Calculated properties

[DFT-r2SCAN] interstitial H near the SiO2/Si0.5Ge0.5(001) interface, with Si0.5Ge0.5 strained to match Si, within amorphous SiO2, 5.4 Å off interface 1, attached to 1 O in charge state q = +1, to 1 Si in charge state q = -1 (remark: one site in one model; shallow levels aren't counted; its depth differs with its charge): stable charge with the Fermi level at the VBM of Si0.5Ge0.5 = 1 e, stable charge with the Fermi level at the CBM of Si0.5Ge0.5 = -1 e